DFT results

Q: What does HSE06-D3(BJ)//r2SCAN+rVV10 give for the etch step (*Ge)2GeCl2 → the surface without it + GeCl2(g) (GeCl2 leaving; once the site has reacted with 1 HCl) on Ge(100)-(2×1):H with one H per dimer atom (periodic slab with a lateral area of 1.28 nm²) (remark: r2SCAN+rVV10 missed its lab check on barriers; the saddle may be that of another motion)?
A: The activation barrier is 2.16 eV, the reverse barrier (from the adsorbed products) is 0.10 eV and the overall barrier (largest rise from any state to a later one, desorption included) is 2.89 eV.

Q: What does HSE06 hybrid DFT give for interstitial argon (Arᵢ) in SnZn₂O₄ (space group No. 91) (μi = μi(pure element) for every species) (remark: a lower state may be missing; not checked against measurements)?
A: The formation energy with Fermi level at valence band top (charge 0) is 6.07 eV.

Q: What does r2SCAN + T-matrix and Boltzmann transport give for Hf on In's site in ZnInGaO4 (space group R3m) (ordered model, charge +1, no free-carrier scattering, 1e20 defects/cm³) (remark: this method missed its lab check on dopants that give free carriers; the defect's scattering is probably a little low; the real, disordered material conducts heat much less well)?
A: The mean phonon-defect scattering rate (1.5 THz) is 10 ns⁻¹.

Q: What does r2SCAN+rVV10 give for the band of the bend of CH bonded to two C and Ru (mixed with the skeletal bend at CH bonded to two C and Cu; bend of CH bonded to two C and Cu; the 6th highest in wavenumber of 6 such; 6 modes per cell) at the reacting site after the step RuCp2 → Ru(C5H5)* + C5H5* on clean Cu(111) (lateral cell size 0.9 nm²) (remark: such values missed their lab check in r2SCAN+rVV10; the product may have lower forms)?
A: The harmonic wavenumber of the band's lowest mode is 807 cm-1 and the harmonic wavenumber of the band's highest mode is 830 cm-1.

Q: What does r2SCAN+rVV10 give for the reaction Sc(SCH3)* + F* + CH3SH(g) → Sc(SCH3)2* + HF(g) at a top Sc atom (originally bonded to 5 F) on ScF₃(100), fivefold site (lateral cell area of 1.62 nm²) (remark: not checked against measurements; a state may be metastable; includes a rearrangement of the surface)?
A: The reaction energy of the ligand's uptake is 0.76 eV.

Task: estimate the DD-r2SCAN result for carbon replacing oxygen (C_O) in ordered Hf₀.₅Zr₀.₅O₂ (space group No. 7) (at an O site coordinated by 2 Hf and 2 Zr (mean distance 2.19 Å), magnetic moment 0 μB in charge state +4 and 1 μB in charge state +3, metastable configuration in charge state +4) (remark: it has rearranged away from the named sites; the host also self-traps holes; such values missed their lab check).
Answer: emission width at 0 K (hole capture at charge +3) 0.59 eV

Q: What does r2SCAN meta-GGA give for H interstitial in an amorphous In-Si mixed oxide (In:Si = 14:1 by moles of metal) (remark: a learned potential made the glass; not checked against measurements; the RPA puts such levels lower in energy; some of its traps are shallow in r2SCAN, and may ionise in a larger cell)?
A: The standard deviation over sites of the transition level (+1/-1) is 0.22 eV and the standard deviation over sites of the transition level (+1/-1, after any downhill hop at each charge) is 0.22 eV.

Q: What does rev-vdW-DF2 give for the transition state for diffusion of B into the Sc-terminated ScSi(010) surface (axes c < a < b, 1.7 B atoms/nm², between its most stable site up to 2.15 Å deep and that 2.15 to 4.3 Å deep) (remark: run without spin, though it may be magnetic; the saddle leads to a state with a displaced host atom)?
A: The vibrational frequency of B in the fixed host (lower of two modes across the path) is 582 cm⁻¹ and the vibrational frequency of B in the fixed host (higher of two modes across the path) is 798 cm⁻¹.

Task: estimate the LAK on r2SCAN geometries result for an H atom (of a hydroxyl; nearest O at 0.992 and 1.64 Å; its O has Zn at 2.00 Å (which has 4 O), In at 2.24 Å (5 O), In at 2.52 Å (5 O)) at an O vacancy holding two H (charge +2; as one H on metal and a hydroxyl; the missing O was bonded to 3 In and 1 Zn; nearest metals In at 2.1 Å, In at 2.2 Å, Zn at 2.7 Å, In at 2.7 Å and Zn at 2.9 Å) in amorphous phase of In-Ga-Zn-O with 3:1:1 cation stoichiometry (remark: such values missed their lab check, which had only other elements; a learned potential made the glass).
Answer: quadrupole coupling C_Q of ²H 0.206 MHz and field-gradient asymmetry η 0.01

Q: What does rev-vdW-DF2 give for the reaction Si3H8* → SiH3SiH2* + SiH3* on Si-terminated tetragonal WSi2(112) precovered with 4.0 N(CH3)2 per nm² (1.24 nm² cell) (remark: this method missed its lab check on clean surfaces' barriers)?
A: The activation barrier from the adsorbed reactant is 1.75 eV, the reverse activation barrier from the separately adsorbed products is 2.35 eV, the energy of the transition state relative to the gas-phase reactant is 1.32 eV and the energy of the transition state less that on the clean surface, both relative to the gas is 1.36 eV.

Q: What does harmonic transition-state theory on RPBE//rev-vdW-DF2 give for RuCl₄(ads) → RuCl₃(ads) + Cl(ads) on RuAl(110) with mixed Al/Ru termination (remark: it probably has a faster way to split)?
A: The log10 of the forward rate constant in s⁻¹ (200 °C) is 7.7, the log10 of the forward rate constant in s⁻¹ (300 °C) is 8.7, the log10 of the forward rate constant in s⁻¹ (400 °C) is 9.3, the log10 of the backward rate constant in s⁻¹ (300 °C, per site at unit coverages) is 11.7 and the log10 of the reaction probability per collision from the gas (300 °C) is 0.0.

Q: What does PBEsol on HSE06 geometries give for Fe on Ga's site next to Zn on Ga's site in beta-Ga2O3 (space group C2/m) (charge -1, spin 5/2, on the Ga site with 4 O at a mean 1.84 Å and the Ga site with 6 O at a mean 2.00 Å, about C1 symmetry, nucleus: Ga with 6 O at 1.89 to 2.09 Å, 3.02 Å from the atom with the most spin) (remark: the isotropic part lacks core polarization)?
A: The isotropic ⁶⁹Ga hyperfine coupling a is 13.8 MHz and the axial ⁶⁹Ga hyperfine coupling b (A∥ = a + 2b) is 0.99 MHz.